First-principles data

Q: What does r2SCAN meta-GGA give for Pb2MgSbAs in Cmc2_1 (remark: doubtful)?
A: The electron effective mass is 0.19 m0.

Q: What does r2SCAN+D3(BJ) give for C10H11NTe in P-1 (at 4 GPa) (remark: doubtful)?
A: The electron effective mass is 2.33 m0.

Q: What does r2SCAN meta-GGA give for AuGaS2 in I-42d?
A: The electron effective mass is 0.08 m0.

Q: What does mTASK give for monoclinic CdSiO3?
A: The electron effective mass is 0.42 m0.

Q: What does GLLB-SC give for wurtzite CdTe in P6_3mc (+1.6% biaxial strain in the (10-10) plane)?
A: The electron effective mass is 0.08 m0.
In the lab, unstrained CdTe (F-43m) shows an electron mass of 0.11 m_e (298 K).

Q: What does PBEsol+D3(BJ) give for GeSe2 in P3_121?
A: The electron effective mass is 0.49 m0.

Q: What does mTASK give for CsAgCdS2 in I-4m2?
A: The electron effective mass is 0.40 m0.

Task: estimate the MS2 result for PbTeO3 in P2_1/c.
Answer: electron effective mass 0.70 m0

Task: estimate the r2SCAN meta-GGA result for K3AsS4 in I-43m (on the lattice of Rb3AsS4).
Answer: electron effective mass 0.99 m0

Task: estimate the rMS-RPBEl result for CuAgSc2S3Te in Cm.
Answer: electron effective mass 0.94 m0

Q: What does GGA-PBEsol give for Fr2NiH4 in I4/mmm (on the lattice of Fr2PtH4)?
A: The electron effective mass is 0.54 m0.

Q: What does r2SCAN+D3(BJ) give for La3TiO4Cl5 in Pnma (-3% biaxial strain in the (100) plane)?
A: The electron effective mass is 2.23 m0.

Q: What does rVV10 give for C4H10NO5Re in Pca2_1 (at 2 GPa) (remark: doubtful)?
A: The electron effective mass is 7.59 m0.

Q: What does r2SCAN-L give for CsRbSn2O3 in R-3m (+2.4% shear strain between [1-100] and [0001])?
A: The electron effective mass is 0.33 m0.

Task: estimate the GGA-PBEsol result for BaSrAg2O8 in P1 (remark: doubtful).
Answer: electron effective mass 1.38 m0

Task: estimate the DFT-LDA result for MgGaSbS in R3m (remark: doubtful).
Answer: electron effective mass 0.27 m0

Task: estimate the HSE06 hybrid DFT result for NaSrSbCl6 in P312.
Answer: electron effective mass 1.13 m0

Q: What does GLLB-SC give for CsAlS2 in C2/c (-2.25% uniaxial strain along [010], other dimensions held)?
A: The electron effective mass is 0.37 m0.

Q: What does GGA-PBEsol give for Cu2SiSe3 in Cc (-1.6% biaxial strain in the (010) plane)?
A: The electron effective mass is 0.07 m0.

Q: What does r2SCAN meta-GGA give for SrO in P63/mmc (+2% biaxial strain in the (11-20) plane) (remark: doubtful)?
A: The electron effective mass is 0.72 m0.
Experimentally, unstrained SrO (Fm-3m) has an electron mass of 0.77 m_e (polaron, Hall mobility).

Task: estimate the r2SCAN+rVV10 result for InB2N3 in P6_3/m (at 1 GPa).
Answer: electron effective mass 0.30 m0

Task: estimate the HSE06+D3(BJ) result for NaAs4N3O6 in P6/mmm.
Answer: electron effective mass 0.40 m0

Task: estimate the rev-vdW-DF2 result for As2Se3 in C2/m.
Answer: electron effective mass 0.11 m0
As measured, As2Se3 (phase not stated) has an electron mass of 0.36 m_e.

Task: estimate the r2SCAN meta-GGA result for C6H3I3 in P212121 (at 4.5 GPa).
Answer: electron effective mass 1.10 m0